Computed values

Q: What does r2SCAN give for the (001) surface of alpha-cristobalite-like carbon dioxide [P4_12_12, #92] (film 7.0 angstroms in thickness) (remark: doubtful: it includes the strain energy of another functional's geometry)?
A: The surface energy σ is -0.43 J m-2.

Task: estimate the PBEsol result for Fe3NiB2 [Fmm2, #42].
Answer: a-axis length 4.164 Å, lattice parameter b 7.036 Å, c-axis lattice parameter 7.094 Å, mass density 7.920 g cm⁻³, average nearest-neighbour interatomic distance 2.118 Å and average distance from Fe to its 15 nearest neighbors 2.458 Å

Q: What does PBE give for the (001) surface of HfZrN2 [Pmmn] (5.5 Å film)?
A: The density of electronic states g(E) within roughly 0.2 eV on either side of the Fermi level is 0.396 states/eV per atom.

Q: What does PBE give for the (100) surface of BaSrHf2O6 [I-42m, #121] (film 5.8 angstroms in thickness)?
A: The electron affinity is 1.41 eV.